First-principles data

According to HSE, an As vacancy near the interface of Al2O3 on cation-terminated In0.5Ga0.5As(001) (7.9 Å into the In0.5Ga0.5As from interface 2, the lower cation-terminated (001) face of In0.5Ga0.5As against Al2O3, at a site bonded to 2 Ga + 2 In) (remark: one site in one model; one charge is only metastable; this method missed its lab check) has an ε(+1/0) − E$_{VBM}$, In$_{0.5}$Ga$_{0.5}$As of 0.76 eV, a (+1/0) charge transition level below the CBM of In$_{0.5}$Ga$_{0.5}$As of -0.24 eV, a (+1/0) charge transition level above the VBM of amorphous Al$_2$O$_3$ of 2.64 eV, an E$_{CBM}$(a-Al$_2$O$_3$) − ε(+1/0) of 2.79 eV, an ε(+1/-1) − E$_{VBM}$, In$_{0.5}$Ga$_{0.5}$As of 0.71 eV and a (+1/-1) charge transition level below the CBM of In$_{0.5}$Ga$_{0.5}$As of -0.19 eV.